DFT results

| formula | case | method | remark | result |
|---|---|---|---|---|
| Mo(NH3)F4* rearrangement to Mo(NH2)(HF)F3* over Mo/N-terminated β-Mo2N(001) | - | r2SCAN+rVV10//rev-vdW-DF2 | the same calculation in rev-vdW-DF2 missed its lab check; may include the slab's own magnetism | Ea from the adsorbed reactant 1.18 eV |
| dissociation of adsorbed CH2CN into adsorbed CHCN and H on the N/Ti-terminated TiN(100) surface | - | rev-vdW-DF2 | not checked against measurements | surface reaction energy ΔE, each adsorbate in its own cell 1.27 eV |
| Si | substitutional hafnium, neutral, Hf relaxed off-center | PBEsol (partly with r2SCAN force constants) + T-matrix and Boltzmann transport | the same calculation in r2SCAN missed its lab check; rough, as it's largely extrapolated to long waves; from a small supercell, whose images affect the defect strongly | κL at 300 K with 1 × 10²¹ defects/cm³ 11.7 W m⁻¹ K⁻¹ |
| (101)-oriented α-cristobalite SiO2 with 4.9 single surface silanol groups per square nanometer | etch step (*O)3SiH + H2O(g) → (*O)3Si(OH) + H2(g) (H2O replacing H), cell area 1.63 nm² | r2SCAN+rVV10 | - | Si-O distance at the transition state (a bond that the reaction forms) 1.86 Å; H-H distance at the transition state (a bond that the reaction forms) 1.09 Å; oxygen–hydrogen separation in the transition state for the bond that breaks 1.16 angstrom; silicon–hydrogen separation in the transition state for the bond that breaks 1.69 angstrom; lower-bound value of the transition structure's imaginary frequency 1231 cm⁻¹ |